First-principles data

[DFT-r2SCAN] Rb4AuI2Cl in P2/m: average Rb-site bond length (6 nearest neighbors) = 3.550 angstrom
[DFT-r2SCAN] Sc₃Na₂RbSe₆ in Cm: average Rb-site bond length (6 nearest neighbors) = 3.222 angstrom